First-principles data

## tetragonal dysprosium ruthenium silicide (DyRuSi) [P4/nmm]
r²SCAN results
remark: 4f levels left out
computed Eg: 0.00 eV

## orthorhombic CaBiO2Cl [Cmcm]
HSE06 results
computed Eg: 4.55 eV

## orthorhombic BeSiAs2 [Pmc2_1]
r²SCANh results
computed Eg: 1.34 eV

## YbC6 [P63/mmc]
r²SCAN+rVV10 results
computed Eg: 0.00 eV
expt.: band gap = 0 eV (a metal, no gap)

## trigonal lithium aluminate [P-3m1]
r²SCAN results
computed Eg: 7.22 eV

## orthorhombic thallium lead lanthanum fluoride (TlPbLaF6) [Imm2]
r²SCAN results
computed Eg: 4.52 eV

## Pd(NO3)2 [P21/c]
HSE06 results
computed Eg: 3.54 eV

## W7Mo2Ge [P-4m2]
r²SCAN results
computed Eg: 0.00 eV

## layered lithium chromium oxide
r²SCAN results
computed Eg: 2.99 eV

## trigonal lanthanum thorium nitride (LaTh3N5) [P3m1]
HSE06 results
computed Eg: 1.92 eV

## monoclinic cesium lithium tungstate [Cc]
r²SCAN results
computed Eg: 5.32 eV

## orthorhombic YScO2Te [Cmcm]
HSE06 results
computed Eg: 1.23 eV

## CsIr2Si2 [I4/mmm]
r²SCAN results
computed Eg: 0.00 eV

## monoclinic lutetium hafnium fluoride (LuHfF7) [P2_1]
r²SCAN results
computed Eg: 7.28 eV

## cubic silver tantalum selenide (Ag3TaSe4) [P-43m]
HSE06 results
computed Eg: 2.50 eV

## hexagonal tungsten nickel phosphide (WNi2P3) [P-6m2]
r²SCAN results
computed Eg: 0.00 eV